Simulation summary

transition-state theory on RPBE with PBEsol's prefactor gives a single Bi atom adsorbed at the B step edge (triangular microfacet) of Ru(0001) (remark: the same calculation in r2SCAN+rVV10 missed its lab check on barriers) a rate per path of descending the step by a hop (25 °C) of 98 s⁻¹, a rate per path of descending the step by a hop (100 °C) of 10000 s⁻¹, a rate per path of descending the step by a hop (250 °C) of 2e+06 s⁻¹ and a rate per path of descending the step by a hop (400 °C) of 3.7e+07 s⁻¹.

r²SCAN+rVV10 on rev-vdW-DF2 geometries predicts that an ordered monolayer of the phosphonic acid C11H26NO3P (R-PO(OH)2 → RPO3H* + H*, R = 11-aminoundecyl, H* on a surface anion) on clean (001) surface of monoclinic HfO2 (remark: not checked against measurements; the surface may rebuild to a lower form; a small difference, which magnifies errors; at one density or more, protons moved, so the layer isn't quite the equation's product; at one density or more, includes a rearrangement of the surface) has a reaction energy per added molecule (on going from 2.53 to 3.79 per nm², negative if favourable) of -4.1 eV.

r²SCAN+rVV10 predicts that a shorted capacitor of polar (Pca21) Hf0.5Zr0.5O2 (001) between W(110) electrodes (8 cation planes thick, ordered alloy, bcc W strained to fit the film, single domain, polarization counted from cubic fluorite, with Ga in place of all the outermost cations and 1/2 O removed for each outermost cation at its top interface, polarized away from the top interface, planes counted from the interface that the polarization points away from) (remark: not checked against measurements; an interface reacted) has a density of states at the Fermi level in cation plane 7 of 0.0093 per eV per cation and a density of states at the Fermi level in cation plane 8 of 0.22 per eV per cation.

G0W0@ωB97X-D3(BJ)//ωB97X-D3(BJ) gives gaseous InCl3(OMe2) (name: trichloro(dimethyl ether)indium) (remark: not checked against measurements) a binding energy of occupied level 14 (counted from the highest, with levels of like energy grouped) of 22.8 eV, a binding energy of occupied level 15 (counted from the highest, with levels of like energy grouped) of 23.8 eV, a binding energy of occupied level 16 (counted from the highest, with levels of like energy grouped) of 24.5 eV, a binding energy of occupied level 17 (counted from the highest, with levels of like energy grouped) of 24.9 eV, a binding energy of occupied level 18 (counted from the highest, with levels of like energy grouped) of 25.6 eV and a binding energy of occupied level 19 (counted from the highest, with levels of like energy grouped) of 25.9 eV.

r²SCAN+rVV10 gives the band of the symmetric Si-O stretch of O bonded to two Si (mixed with the symmetric Si-C stretch of CH3 bonded to Si; motion of the slab's own bonds; one mode per cell) at the reacting site after the step O-H* + SiMe2(NMe2)2 → O-SiMe2(NMe2)* + HNMe2 on α-cristobalite SiO2(101) with a single-silanol density of 4.9 nm⁻² (A_cell = 1.6 nm²) (remark: the product may have lower forms; less sure, as it couples to atoms that were held) a share of the named motion in the band of 30 %.

HSE06 on r²SCAN geometries gives an O atom (bonded to 1 Ga and 2 Zn; 3.60 Å from the defect) at an O vacancy holding two H (charge +2; as one H on metal and a hydroxyl; the missing O was bonded to 2 Ga and 1 Zn; nearest metals Zn at 1.7 Å, Ga at 1.8 Å, Ga at 3.0 Å, Ga at 3.1 Å and Ga at 3.6 Å) in Ga-Zn-O in the amorphous phase (Ga:Zn at. ratio 1:1) (remark: such values missed their lab check; a learned potential made the glass; includes a lasting rearrangement of the glass) a quadrupole coupling C_Q of ¹⁷O of 4.80 MHz.

r²SCAN+rVV10 predicts that a short-circuited Pd(001)/wurtzite Al0.67Sc0.33N(0001)/Pd(001) capacitor (t_FE = 8 cation layers, ordered alloy (minority-cation zigzag chains), Pd (fcc) strained to the FE, abrupt interfaces, single domain) (remark: not checked against measurements) has a mean out-of-plane polar cation-anion offset in the bulk of 0.50 Å.

r²SCAN+rVV10 predicts that a shorted capacitor of wurtzite Al0.86B0.14N (0001) between N-ended TaN(111) electrodes (8 cation planes thick, ordered alloy with zigzag chains of the rarer cation, rock-salt TaN strained to fit the film, single domain, planes counted from the interface that the polarization points away from) (remark: not checked against measurements; an electrode reconstructed; an interface reacted) has a mean cation Bader charge in cation plane 7 of 2.36 e and a mean cation Bader charge in cation plane 8 of 2.37 e.

r2SCAN meta-GGA predicts that a Zn atom (bonded to 4 O and 1 H; to 5 O without the defect; 1.79 Å from the defect) at an O vacancy holding one H (charge +1; as H on metal; the missing O was bonded to 1 In, 1 Ga and 2 Zn; nearest metals Zn at 1.9 Å, Zn at 1.9 Å, In at 2.2 Å, Ga at 2.5 Å and Ga at 3.6 Å) in amorphous phase of In-Ga-Zn-O with 1:4:1 cation stoichiometry (remark: such values missed their lab check; a learned potential made the glass) has a quadrupole coupling C_Q of ⁶⁷Zn of -19.4 MHz and a field-gradient asymmetry η of 0.69.

HSE06 hybrid DFT gives Zr on the Al site paired with F on the O site in α-Al2O3 (R-3c, no. 167) (most stable configuration of each charge state) (remark: the spin is unsure; not checked against measurements) a lowest principal value of the elastic dipole (positive if it expands the crystal) (charge 0) of 14.8 eV, a middle principal value of the elastic dipole (positive if it expands the crystal) (charge 0) of 23.4 eV and a highest principal value of the elastic dipole (positive if it expands the crystal) (charge 0) of 41.8 eV.

HISS predicts that a vacancy on the N sublattice paired with As on the N site in wurtzite GaN (N↑ − N↓ equivalent to 1 μB at q = 0 and 0 μB at q = -1) (remark: this method missed its lab check) has a transition level above valence band (0/-1) of 3.24 eV and a transition level below conduction band (0/-1) of 0.82 eV.

HSE06 hybrid DFT gives a vacancy on the O sublattice paired with F on the O site in B1 MgO (at the global minimum of its migration energy profile) (remark: the pair may not be bound; not checked against measurements) a relaxation volume (charge +3, Fermi level at the valence band top) of 10.2 Å³ and a relaxation volume (charge +3, Fermi level at the conduction band bottom) of 41.2 Å³.